Simulation summary

- CoLu6O12 in R-3, #148: HSE06 ΔH_f -2.90 eV atom⁻¹
- AlGaZn2Ca in I-4m2, #119: r2SCAN+SOC ΔH_f -0.36 eV atom⁻¹
- Mg3NSb in Pm-3m: r2SCAN+SOC ΔH_f -0.75 eV atom⁻¹
- In2Ca2Se5 in P-3m1, #164: optPBE-vdW ΔH_f -1.22 eV atom⁻¹
- Ta2VSi2Ge in Cmmm: AM05 (remark: doubtful: it includes the strain energy of another functional's geometry) ΔH_f -0.27 eV atom⁻¹
- Li2UO4 in I4/mmm: HSE06 ΔH_f -2.69 eV atom⁻¹ [expt.: Li2UO4 (Pnma): formation enthalpy -1968.2 kJ/mol (298.15 K)]
- ordered Hf0.5Ti0.5Ni2 in F-43m, #216: GGA-PBEsol ΔH_f -0.45 eV atom⁻¹
- Zn2ZrMg in Amm2, #38: HSE06 (remark: doubtful: it includes the strain energy of another functional's geometry) ΔH_f -0.14 eV atom⁻¹
- InTlRb2Te2 in Pm, #6: PET-OMat-S (machine-learned potential) ΔH_f -0.62 eV atom⁻¹
- Ru3VO8 in Immm, #71: GGA-PBEsol ΔH_f -1.43 eV atom⁻¹
- ordered Cu2Si0.5Ge0.5Se3 in Cm, #8: LDA (remark: doubtful: it includes the strain energy of another functional's geometry) ΔH_f -0.24 eV atom⁻¹
- B7P2Bi3Sb2 in R3m, #160: GGA-PBEsol ΔH_f 0.49 eV atom⁻¹